DFT results

Within DFT-HSE06, AlGaGeO5 (C2/c) is found to have a calculated energy gap of 4.6 eV.
O9P2Si2 (I4/m) was studied in DFT-r2SCAN, where its calculated energy gap equals 6.4 eV.
MgO8Ti2Zn3 (C2/m) was studied in DFT-HSE06, where its calculated energy gap equals 3.2 eV.
Within DFT-r2SCAN, BaMg2P2 (P-3m1) is found to have a calculated energy gap of 1.5 eV.
Within DFT-r2SCAN, Y3Ni4In13 (Pm-3n) is found to have a calculated energy gap of 0.0 eV.
Cs2O3Te (P-3m1) was studied in DFT-HSE06, where its calculated energy gap equals 4.7 eV.
CuSe2Cl (P21/c) was studied in DFT-HSE06, where its calculated energy gap equals 1.5 eV. As measured, it has an optical gap of 1.6 eV (single crystal, 298 K, spectral reflectance).
Within DFT-HSE06, AlAsIn2Te3 (Pm) is found to have a calculated energy gap of 0.5 eV.
BrNbO2 (P21/m) was studied in r²SCAN+rVV10, where its calculated energy gap equals 2.0 eV.
Within DFT-r2SCAN, AlNbO3 (P-6m2) is found to have a calculated energy gap of 1.4 eV.
F6HgPb (R-3) was studied in DFT-HSE06, where its calculated energy gap equals 3.1 eV.
Within DFT-PBE, B2Rh2Y (I4/mmm) is found to have a calculated energy gap of 0.0 eV.
Within DFT-HSE06, In4N2S3 (C2/m) is found to have a calculated energy gap of 1.3 eV.
Within DFT-HSE06, CsInO2 (R-3m) is found to have a calculated energy gap of 3.7 eV.
Within evGW0, O6TeZn3 (R3) is found to have a calculated energy gap of 3.8 eV.
Li2NiO4Ti (P2/c) was studied in r²SCAN+U, where its calculated energy gap equals 3.4 eV.